DFT results

Calculations on Ti2C (Fd-3m) with the RPA on the bulk modulus (on r²SCAN's orbitals) yield a bulk modulus by the RPA of 149 GPa.